1. CrAl₃ intermetallic, slab cut parallel to the (0001) plane, about 9 Å thick, with In for the outermost Al: DFT (PBEsol) density of states within about 0.2 eV of the Fermi level 0.619 states/eV per atom, spin polarisation near the Fermi level 19.10 %, largest spin moment on one atom 2.386 μB
2. platinum palladium telluride (Pt₂PdTe₆) (P3̄1m): DFT (PBEsol) density of states within about 0.2 eV of the Fermi level 0.364 states/eV per atom, shear modulus (Hill average) 35.44 GPa, Young's modulus (Hill average) 89.71 GPa, elastic constant C11 145.9 GPa, elastic constant C12 50.78 GPa, elastic constant C13 39.58 GPa